Calculated properties

compound; space group; system; functional; remark; result
GeO4Ti; #65; -; MACE-MPA-0+D3(BJ) (machine-learned potential); -; E_form -2.54 eV per atom
Cd2SSe; P4/mmm; +1.6% uniaxial strain along [001]; PBEsol+SOC; -; "strain energy Es 1.735 meV/atom; longitudinal stress in uniaxial tension (+) or compression (−) 1.607 GPa"
ordered In0.4Ga0.6N; #5; -; GGA-PBE; -; "density 6.338 g cm⁻³; mean nearest-neighbour distance 2.014 Å; cell parameter a 10.54 Å; cell length b 4.754 Å; unit cell dimension c 7.463 Å; cell angle beta (conventional cell) 134.5 degrees"
PbZnBiCl; P-6m2; -2% biaxial strain in the (0001) plane; rev-vdW-DF2; -; strain along the (0001) plane normal 0.720 %
HfO4Si; #166; (0001) in-plane biaxial strain of -1.5%; HSE06@PBE; -; theoretical direct band gap 6.294 eV
Cr2In; #139; -; r2SCAN meta-GGA; -; "density of electronic states g(E) within roughly 0.2 eV on either side of the Fermi level 0.776 states/eV per atom; mean magnitude of the group velocity on the Fermi surface 3.425 10⁵ m/s"
BrCdHgP; #25; under an applied pressure of 6 GPa; GGA-PBEsol; -; theoretical VBM–CBM gap 1.24 eV
ordered W0.5Mo0.5S2; #6; (001) in-plane biaxial strain of +1%; PBE+D3(BJ); -; "hole effective mass (harmonic mean over directions) 0.629 mₑ; strain energy Es 2.903 meV/atom; average in-plane stress (σxx + σyy)/2 (tensile > 0) 2.816 GPa"
BiLi3; #194; uniaxial [0001] strain of -2.4%, laterally clamped; GLLB-SC; -; hole effective mass (harmonic mean over directions) 0.311 mₑ
Co5Ag6Au; P3m1; -; BLYP; -; "density of electronic states g(E) within roughly 0.4 eV on either side of the Fermi level 0.804 states/eV per atom; spin polarization near the Fermi level -64.00 %; maximum spin magnetic moment on a single atom 1.790 μ_B"
N6Sc5Y; #164; -; PET-OMAD-S (machine-learned potential); -; min. optical phonon freq. at Γ (imag. as negative) 103.3 cm^-1
AgCuAl2; P2/m; -; EAM (force field); doubtful: it relaxed to a cell whose proportions differ from the given one's by over 8%; min. optical phonon freq. at Γ (imag. as negative) 91.63 cm^-1